DFT results

| compound | space group | case | theory | remark | result |
|---|---|---|---|---|---|
| Si dangling bond (backed by three N) with added Cl near the interface of SiO2 on Si3N4 | - | 2.0 Å into the amorphous Si3N4 from interface 1 | HISS | one site in one model; the site was built around H, so may be tight; a lower structure may be missing; not checked against measurements | reaction energy of passivation with Cl2 as the atomic reservoir, E_F at midgap of amorphous Si3N4 (negative if exothermic) -3.35 eV; energy of reaction for passivation from HCl with 1/2 H2 given off, Fermi energy at midgap of amorphous Si3N4 (negative = exothermic) -2.33 eV |
| MoO2(NH)_ads → MoO2_ads + NH_ads on Mo2N(001) (β phase, Mo/N surface termination) | - | - | RPBE//rev-vdW-DF2 | this method puts whole depositions too far uphill | Δ_rE for separately adsorbed species -0.25 eV |
| hafnium metal | P63/mmc, no. 194 | glide on (0001) with slip vector 1/3[1-100], under 3% tensile strain along the plane's normal, counting the work against that constant stress | r²SCAN | not checked against measurements; this method probably overstates the magnetism | unstable stacking-fault energy, relaxed only along the normal 435 mJ/m²; fractional slip displacement at the energy maximum, relaxed only along the plane normal 0.7; maximum restoring stress, relaxation along the plane normal only 5.89 GPa; generalized stacking fault energy (GSFE) at the end of the slip path, relaxed only normal to the fault plane 284 mJ/m² |
| uncovered (111) face of CoSi2 with a terminal silicon–cobalt–silicon trilayer | - | surface Co atom (bonded to 7 Si, and to Zr of the adsorbate; 0.4 Å below the adsorbate-free surface's top heavy atom) beside intact adsorbed ZrCl4, coverage 0.91 per nm² | RPBE ΔSCF on r2SCAN+rVV10 geometries | its lab check passed, but had no case like this; at best metastable, as a reacted form is lower | Co 2p3/2 relative binding energy (substrate line set to zero) 0.14 eV |
| a-InGaZnO4 surface, OH coverage 6.9 nm⁻² | - | reaction O-SiH2I* + H2O → O-SiH2(OH)* + HI (co-reactant's ligand exchange; following O-H* + SiH2I2 → O-SiH2I* + HI; the grafted Si is bonded to one O of the surface), 1.16 nm² cell | ωB97M-V//r2SCAN+rVV10 | r2SCAN+rVV10 missed its lab check on barriers; a higher saddle may lie on the way; a lower path may exist; one patch of a glass that a learned potential made | reaction barrier starting from an intermediate, E_act 0.97 eV; TS energy vs. separated reactants 0.01 eV; barrier for the back reaction out of an intermediate 1.40 eV; overall barrier height, largest energy difference between any state and a later, higher one, counting desorption 1.40 eV |
| helium–rubidium neutral-atom pair in isolation | - | lowest electronic state found, relative to the separate atoms | scalar-relativistic CCSD(T) | not checked against measurements | two-body interaction energy at 0.07 Å separation 8898.6 eV; two-body interaction energy at 0.1 Å separation 5216.4 eV; two-body interaction energy at 0.125 Å separation 3629.7 eV; two-body interaction energy at 0.15 Å separation 2635.4 eV; two-body interaction energy at 0.2 Å separation 1517.0 eV; two-body interaction energy at 0.25 Å separation 960.7 eV |
| reaction 10 Al3Ti(s) + Ti(N(CH3)2)3Cp(g) → 3 AlN(s) + 11 TiC(s) + 27 Al(s) + 23/2 H2(g) | - | - | RPBE//rev-vdW-DF2 | this method missed its lab check, putting depositions too far uphill | ΔE_elec of reaction -4.53 eV; Gibbs free energy of reaction at 200 °C and 1 bar partial pressure of each gas -13.14 eV; Gibbs free energy of reaction at 300 °C and 1 bar partial pressure of each gas -14.36 eV; Gibbs free energy of reaction at 400 °C and 1 bar partial pressure of each gas -15.60 eV |
| gas-phase dissociative electron attachment e⁻ + Hf(MeCp)Me → Hf(MeCp)⁻ + CH3 | - | - | B2GP-PLYP-D3(BJ)//ωB97X-D3(BJ) | not checked against measurements; a ground state's spin is unsure; spin-contaminated | thermochemical reaction threshold ΔE(0 K) 2.81 eV |